Calculated properties

1. oxygen vacancy with incorporated nitrogen near the interface between amorphous Al$_{2}$O$_{3}$ and the amorphous InGa$_{3}$Zn$_{2}$O$_{8}$ beneath it, d$_{int}$ = 5.2 Å (in a-Al$_{2}$O$_{3}$, from interface #1): HISS (remark: one site in one model; a metastable level in HSE06; includes a wider rearrangement of the stack; the same calculation in HSE06 missed its lab check) (+4/+3) charge transition level above the a-InGa$_{3}$Zn$_{2}$O$_{8}$ VBM 1.40 eV, (+3/+2) charge transition level above the a-InGa$_{3}$Zn$_{2}$O$_{8}$ VBM 2.52 eV, (+2/+1) charge transition level above the a-InGa$_{3}$Zn$_{2}$O$_{8}$ VBM 2.31 eV